| Formula | Symmetry | System | Theory | Remark | Result |
|---|---|---|---|---|---|
| W3Te4S2 | - | ultrathin sheet | PET-OMat-S (machine-learned potential) | - | formation enthalpy -0.33 eV per atom |
| Ti2CSn MAX phase | P63/mmc | Ta substituting for Ti, 25% Ta | PBE | - | density of states within about 0.4 eV of the Fermi energy 0.508 states/eV per atom |
| Mo (molybdenum) | - | (111)-oriented slab, about 13 Å thick | PBEsol | - | density of states within about 0.2 eV of the Fermi energy 0.837 states/eV per atom |
| MgSn2O3 | Cmme | sheet, 2 layers | PBE+D3(BJ) | - | energy of cleavage 0.38 J m⁻² |
| rock-salt ScN | Fm-3m | (001) surface, 9.0 Å film | PBEsol | doubtful: it includes the strain energy of another functional's geometry | specific surface energy 1.38 J m⁻² |
| Pb2ZrTiO6 | P4mm | - | PBE | - | V/N 14.3 Å³/atom |
| VNbTaC2N | Pm | - | PET-OMat-S (machine-learned potential) | - | V/N 11.2 Å³/atom |
| Sn2HfS6 | - | ultrathin sheet | r²SCAN | - | electron affinity (EA) 5.77 eV |